Computed values

Crystal; System; Method; Remark; Result
Pca2_1 HfO2 (001) slab in vacuum (6 cation layers); polar axis c, with 1 × (O²⁻ added on the positive face and O²⁻ taken off on the negative face) per 26 Å² cell, faces named by its polarization as cut; r2SCAN on r2SCAN+rVV10 geometries; "not checked against measurements; the film left that phase as it relaxed, and what it became depends on the search"; "surface excess energy per unit area relative to the parent crystal, averaged over both sides 1.569 J/m²; relative energy with the bulk monoclinic (P21/c) phase set to zero 489.4 meV per cation; vacuum level difference between the polar faces (positive minus negative) 0.00 eV"
Pca2_1 ZrO2 (101) slab in vacuum (8 cation layers); bulk P ∥ c, 1×2 cell, 3 × [F⁻(ads) on the +P face, substitutional F_O on the −P face] per 74 Å² cell; one-shot HSE06 on r2SCAN+rVV10 orbitals and geometries; "not checked against measurements; includes the effect of the field from its faces' net charge"; "area-normalized excess energy ΔE/2A (average of both faces, relative to the crystal and free HF and H2O at 0 K) 0.748 J/m²; energy above the monoclinic bulk (space group P21/c), with HF and H2O referenced to the free molecules at 0 K 278.9 meV per cation; ΔE_rxn per surface charge pair for bare slab + HF → modified slab + H2O -3.184 eV"
Pca2_1 Hf0.5Zr0.5O2 (111) slab in vacuum (5 cation layers); pristine surfaces, applied biaxial strain +1.5%, c-axis polarization, Hf and Zr occupying alternate cation planes; one-shot HSE06 on r2SCAN+rVV10 orbitals and geometries; "not checked against measurements; includes the effect of the field from its faces' net charge"; "surface excess energy per unit area, averaged over both sides and referenced to the equally strained crystal 1.328 J/m²; energy above the unstrained bulk P21/c phase 469.8 meV per cation"